Simulation summary

With DFT (r2SCAN), we obtain for trigonal Al1 Si1 W1 in P3212 a net magnetization of 0.00 μB/atom. With DFT (r2SCAN), we obtain for Nb3WB2C3 in R3m a net magnetization of 0.00 μB/atom. With DFT-PBE, we obtain for cubic Ir2 Mg1 V1 in Fm-3m a cell volume per atom of 14.4 Å^3/atom. With DFT (r2SCAN), we obtain for cubic K1 Ni1 Sn3 in Pm-3m a ρ_calc of 5.71 g/cm³, an energy relative to the most stable decomposition products of 301 meV per atom, a cohesive energy per atom of 3.00 eV per atom and a N(EF) of 0.79 per eV per atom.